DFT results

- GaAlAs2 in P3m1, P3m1 order with 33% unlike pairs: SevenNet-l3i5 (machine-learned potential) atomic volume 23.7 Å^3/atom
- ZrSbS2 in Pmm2: r2SCAN average DOS within approximately ±0.2 eV of the Fermi level 0.518 states/eV per atom, average Fermi velocity 3.960 10⁵ m/s
- Mg4TiSnO8 in F-43m, +1.5% shear strain between [110] and [001]: r2SCAN energy relative to the unstrained structure 0.786 meV/atom, tangential stress 1.552 GPa
- ZrVN2 in P4/mmm: LDA (remark: doubtful) ΔHf -1.63 eV per atom
- SrPbTi2O6 in P4/mmm, +2% biaxial strain in the (001) plane, other dimensions held: HSE03 calculated band gap 3.01 eV; vs expt.: Pb0.5Sr0.5TiO3 (alloy): optical gap 3.55 eV (film)
- SrCaO2 in P4/mmm: r2SCAN ΘD (elastic) 529.0 K
- MoSSe, sheet: HSE06@PBE (remark: doubtful) E_vac − E_CBM 3.54 eV
- Ge3Si in P-6m2, -1.5% uniaxial strain along [0001]: Tersoff (force field) lowest zone-center optical phonon frequency (negative if imaginary) 76.79 1/cm
- delta′-niobium(III) nitride in P63/mmc: r2SCAN electronic DOS g(EF) 0.178 states/eV per atom, average Fermi velocity 4.712 10⁵ m/s
- Al6PAs5 in Pm: PBEsol electron effective mass m* 0.30 m0
- TaTiRu2Rh2Co2 in Pmmm: optB88-vdW average DOS within approximately ±0.2 eV of the Fermi level 1.009 states/eV per atom
- SnO in Pmn21: LDA lowest zone-center optical phonon frequency (negative if imaginary) 100.1 1/cm
- H2TiTeO6 in R-3: MACE-MPA-0 (machine-learned potential) lowest zone-center optical phonon frequency (negative if imaginary) -1340 1/cm
- Sc2GeHfO7 in Cm, -1% biaxial strain in the (001) plane: revTPSS electron effective mass m* 1.50 m0
- BiSb3Te6, sheet: MACE-MPA-0 (machine-learned potential) ΔHf -0.18 eV per atom
- LaYPt4Pb4 in P4mm: PBEsol calculated band gap 0.00 eV